DFT results

At the HISS level, substitutional magnesium on the zinc site (Mg(Zn)) (next to 6 Cu and 8 Zn) in Cu4Zn3 [I4/mmm, tetragonal] (substitution level 1/15) shows a DOS near EF (about ±0.4 eV) of 0.200 states/eV per atom.
At the DFT (r2SCAN) level, Ti2NbFe [Cmmm, orthorhombic] shows a cell volume per atom of 15.2 A^3/atom.
At the optPBE-vdW level, Re3Fe3Ga2 [Pmmm, orthorhombic] shows a magnetic moment of 0.80 μB/atom.
At the hybrid DFT (HSE06) level, substitutional cobalt on the nickel site (Co(Ni)) in YNiIn2 [Cmcm, orthorhombic] (substitution level 1/8) shows a DOS near EF (about ±0.4 eV) of 0.392 states/eV per atom.
According to HISS, substitutional lithium on the silver site (Li(Ag)) in LaAu10Ag2 [P-1, triclinic] (substitution level 1/4) has a DOS near EF (about ±0.4 eV) of 0.238 states/eV per atom.
According to SevenNet-0 (machine-learned potential), substitutional gallium on the indium site (Ga(In)) in InAl5As6 [C2, monoclinic] (substitution level 1/4) has a substitution energy E_sub of -0.26 eV.
According to AM05, a neutral zinc monovacancy (V(Zn)) (site 1 of 3) in ordered Hg0.5Zn0.5S0.5Te0.5 [P3m1, trigonal] (36-atom supercell, referenced to the pure elements) (remark: doubtful: it includes the strain energy of another functional's geometry) has a formation enthalpy of 2.44 eV.
At the vdW-DF3-opt1 level, a 2D form of Na2TcI6 [R-3, rhombohedral] (2 ML) shows a DOS near EF (about ±0.2 eV) of 1.066 states/eV per atom.
At the DFT (r2SCAN) level, Y2PtZn5 [P2_1/m, monoclinic] shows a unit-cell edge length a of 4.140 Å, a b lattice parameter of 8.881 Å and a c-axis lattice parameter of 8.267 Å.
According to HSEsol, the (100) surface of LaRhNiSnAs [P4/nmm] (6.4 Å film) (remark: doubtful: it includes the strain energy of another functional's geometry) has a surface energy σ of 1.30 J/m2.
At the mTASK level, Ca4H6BrCl [C2/m] shows a computed band-gap energy of 4.45 eV.
According to DFT (r2SCAN), a 2D form of TaS2 has a DOS near EF (about ±0.4 eV) of 0.446 states/eV per atom.
At the r2SCAN+D3(BJ) level, HfSnSSe3 [Pm, monoclinic] shows a cell volume per atom of 25.4 A^3/atom.
At the DFT (LDA) level, the (110) surface of CaLa4Te5 [I4/mmm] (12.7 Å film) shows an E_vac − EF of 3.32 eV.
At the DFT (r2SCAN) level, a neutral H interstitial in Mg7In2 [P-31m] (27-atom cell) shows a maximum displacement of a host atom from its unrelaxed position of 0.080 Å.
According to DFT (r2SCAN), Ba4N4ClF [C2, monoclinic] has a D_calc of 4.945 g/cm^3, an average nearest-neighbor distance ⟨dNN⟩ of 2.130 Å, a unit-cell edge length a of 14.89 Å, a b lattice parameter of 4.311 Å, a c-axis lattice parameter of 7.074 Å and an angle β between the conventional lattice vectors a and c of 102.7 degrees.